{"formula": "Rh5AgIn4", "sg": "P4/mmm, No. 123", "case": "(101) slab, 9.4 Å film", "xc": "r2SCAN+D3(BJ)-ATM", "surface energy [J/m²]": 2.2}
{"formula": "Ag7Zn2Ga2", "sg": "Imm2, No. 44", "xc": "r2SCAN+SOC", "calculated band gap [eV]": 0.0}
{"formula": "CsCl-type RhZn", "xc": "r2SCAN+SOC", "volume [Å³ per atom]": 13}
{"formula": "Sn2Ge2STe3", "sg": "R3m, No. 160", "case": "neutral Te vacancy (next to 6 Ge), 32-atom cell, from the pure elements", "xc": "r2SCAN+rVV10", "formation energy [eV]": 2.5}
{"formula": "Sc4HfTiO10", "sg": "Amm2, No. 38", "xc": "hybrid DFT (HSE06)", "remark": "doubtful: it includes the strain energy of another functional's geometry", "energy of mixing from Sc2TiO5 and Sc2HfO5 in the Cmcm structure [meV/atom]": 2.059}
{"formula": "K5H4F", "sg": "Immm", "case": "(100) surface, 3.9 Å film", "xc": "hybrid DFT (HSE06)", "calculated band gap [eV]": 3.4}
{"formula": "CdIn2SnAs2P2", "sg": "Fmm2, No. 42", "xc": "DFT (r2SCAN)", "hole mass (harmonic mean over directions) [m_e]": 0.116, "shear modulus (Hill average) [GPa]": 30.18, "Young's modulus (Hill average) [GPa]": 77.80, "energy of mixing from CdIn2SnAs4 and CdIn2SnP4 in the I-42m structure [meV/atom]": 5.192, "Poisson's ratio (Hill average)": 0.289, "longitudinal speed of sound in a polycrystal [km/s]": 4.434}
{"formula": "β-HCoO2", "xc": "TM", "remark": "doubtful: it includes the strain energy of another functional's geometry", "formation energy [eV per atom]": -1.1}